monoclinic hafnium oxide, Bi substitutional on Hf, charge 0, spin 1/2, about C1 symmetry, nucleus: O with 3 Hf at 2.11 to 2.24 Å and 1 Bi at 2.33 Å, 2.33 Å from the atom with the most spin by HSE06 hybrid DFT (remark: this charge is never the stable one) => isotropic ¹⁷O hyperfine coupling a -30.8 MHz, axial ¹⁷O hyperfine coupling b (A∥ = a + 2b) -10.7 MHz, quadrupole coupling eQVzz/h of ¹⁷O -1.96 MHz, field-gradient asymmetry η 0.20, net spin on the atom (in its Voronoi cell) 0.067 electrons, net s spin on the atom (in its PAW sphere) 0.004 electrons